Computed values

MACE-MPA-0 (machine-learned potential) run on orthorhombic As1 Rh1 S1 [Pmn21], (010) surface, 9.4 Å slab finished: surface energy σ = 1.64 J/m^2
HISS run on tetragonal Ag4 Cu1 Zn5 [P4/mmm], (110) surface, 6.3 Å slab (remark: doubtful: it includes the strain energy of another functional's geometry) finished: surface energy σ = 1.08 J/m^2
HISS run on monoclinic Ga1 Ge2 Na5 [P21/m], (001) surface, 8.1 Å slab (remark: doubtful: it includes the strain energy of another functional's geometry) finished: surface energy σ = 0.28 J/m^2
DFT-PBEsol run on trigonal Ga3 Rh2 Ru1 [P-3m1], (10-10) surface, 3.7 Å slab finished: surface energy σ = 2.20 J/m^2
rMS-RPBEl run on rhombohedral ordered Sn0.4Ge0.6Se0.4Te0.6 [R3m], (11-20) surface, 6.3 Å slab (remark: doubtful: it includes the strain energy of another functional's geometry) finished: surface energy σ = 0.24 J/m^2
r²SCAN+D3(BJ)-ATM run on Ag6Al [C2/m], (001) surface, 6.3 Å film finished: surface energy σ = 1.32 J/m^2
DFT-PBEsol run on La3Cu [Imm2], (100) surface, 7.2 Å film finished: surface energy σ = 0.98 J/m^2
DFT-PBEsol run on tetragonal Ag4 Cu1 [P4/nmm], (101) surface, 11.3 Å slab finished: surface energy σ = 1.19 J/m^2
DFT-HSE06 run on tetragonal Cd1 Se1 [P42/mnm], (001) surface, 4.3 Å slab finished: surface energy σ = 0.29 J/m^2
DFT-HSE06 run on rhombohedral Al1 P1 S1 Zn1 [R3m], (11-20) surface, 9.6 Å slab finished: surface energy σ = 0.73 J/m^2
r²SCAN+SOC run on monoclinic Cu2 S4 Tl2 Zr1 [C2/m], (010) surface, 7.4 Å slab (remark: doubtful: it includes the strain energy of another functional's geometry) finished: surface energy σ = 0.45 J/m^2
r²SCAN+rVV10 run on orthorhombic Cu1 Ga1 Zr1 [Pnma], (010) surface, 8.3 Å slab finished: surface energy σ = 2.18 J/m^2
DFT-PBEsol run on hexagonal Fe3 Ru1 Ta2 [P63/mmc], (10-10) surface, 8.2 Å slab finished: surface energy σ = 3.25 J/m^2
HSEsol run on trigonal O6 Ru2 Sr1 [P-31m], (10-11) surface, 13.5 Å slab (remark: doubtful: it includes the strain energy of another functional's geometry) finished: surface energy σ = 0.34 J/m^2
DFT-HSE06 run on trigonal Mg2 Pd3 Sn1 [P-3m1], (11-20) surface, 11.3 Å slab (remark: doubtful: it includes the strain energy of another functional's geometry) finished: surface energy σ = 1.04 J/m^2
PET-MAD-S 1.6 (machine-learned potential) run on tetragonal Al1 La2 Mg1 [P4/mmm], (110) surface, 8.0 Å slab finished: surface energy σ = 0.84 J/m^2